DFT results

| crystal | case | theory | remark | min. Co-Si bond distance [Å] | largest bond length d(Co–Si) [Å] | r(Co_surf–Sn_ads) [Å] |
|---|---|---|---|---|---|---|
| bare CoSi2(111), ending in a Si-Co-Si trilayer | surface Co atom (bonded to 7 Si, and to Sn of the adsorbate; 0.3 Å below the adsorbate-free surface's top heavy atom) beside intact adsorbed Sn(NMe2)4, coverage 0.91 per nm² | r²SCAN+rVV10 | partly dissociated, with a bond stretched by over 18%; at best metastable, as a reacted form is lower | 2.31 | 2.52 | 2.59 |